{"formula": "H-covered Si(001)-2×1", "case": "band of the twist of BH2 bonded to Ge and Si (mixed with the Ge-B stretch of BH2 bonded to Ge and Si; the lower in wavenumber of 2 such; one mode per cell) at the reacting site after the step BH3(g) + H* → BH2* + H2(g) (at a surface Ge atom next to Si), 2.4 nm² cell", "xc": "r²SCAN+rVV10", "remark": "not checked against measurements; this method's intensities are noisy on Si and Ge, and weak ones by twofold or more; the product may have lower forms", "infrared intensity (per cell, field normal to the surface) [km/mol]": 0.0}
{"formula": "TiN(111), with a full layer of NH in the places of the next N", "case": "band of the bend of NH bonded to three Ti (the highest in wavenumber of 3 such; 3 modes per cell), in-plane cell area of 0.9 nm²", "xc": "r²SCAN+rVV10", "remark": "not checked against measurements; an idealized termination", "infrared intensity (per cell, field normal to the surface) [km/mol]": 0.0}
{"formula": "adsorbate-free β-Si3N4(0001) surface", "case": "band of the torsion of CH3 bonded to C (mixed with the torsion of CH3 bonded to N; one mode per cell) at the reacting site after the step Hf(NEtMe)4 → Hf(NEtMe)3* + NEtMe*, in-plane cell area of 1.5 nm²", "xc": "PBEsol", "remark": "not checked against measurements; the product may have lower forms; less sure, as it couples to atoms that were held; rough, from few k-points", "infrared intensity (per cell, summed over both in-plane directions) [km/mol]": 11}
{"formula": "amorphous SiO2 with 4.1 OH per nm²", "case": "band of the umbrella of CH3 bonded to N (3 modes per cell) at the reacting site after the step O-H* + Hf(NEtMe)4 → O-Hf(NEtMe)3* + HNEtMe, 1.5 nm² cell", "xc": "rev-vdW-DF2", "remark": "not checked against measurements; one small patch, and a learned potential made the glass; the product may have lower forms", "infrared intensity (per cell, field normal to the surface) [km/mol]": 1.9}
{"formula": "hydroxylated monoclinic HfO2(-111) slab carrying 2.3 bridging and 2.3 terminal OH groups per square nanometer", "case": "band of the bend of OH bonded to two Hf (the highest in wavenumber of 4 such; one mode per cell) at the reacting site after the step O-H* + SiMe3(NMe2) → O-SiMe3* + HNMe2, in-plane cell area of 1.3 nm²", "xc": "PBEsol", "remark": "not checked against measurements; the product may have lower forms", "infrared intensity (per cell, field normal to the surface) [km/mol]": 0.8}
{"formula": "hydroxyl-covered (0001) face of alpha-Al2O3 with 15.3 bridged OH groups/nm²", "case": "band of the O-H stretch of OH bonded to two Al (the higher in wavenumber of 2 such; 2 modes per cell) at the reacting site before the step O-H* + SiH2Cl2 → O-SiH2Cl* + HCl, in-plane cell area of 1.4 nm²", "xc": "r²SCAN+rVV10", "remark": "not checked against measurements", "infrared intensity (per cell, field normal to the surface) [km/mol]": 25}
{"formula": "H:Si0.5Ge0.5(100)-2×1 with both atoms of every dimer singly H-terminated", "case": "band of the bend of GeH bonded to Ge and two Si (2 modes per cell) at the reacting site before the step Si-H* + HfCl4 → Si-HfCl3* + HCl, in-plane cell area of 1.2 nm²", "xc": "r²SCAN+rVV10", "remark": "not checked against measurements; this method's intensities are noisy on Si and Ge, and weak ones by twofold or more; one random arrangement of the alloy", "infrared intensity (per cell, field normal to the surface) [km/mol]": 0.2}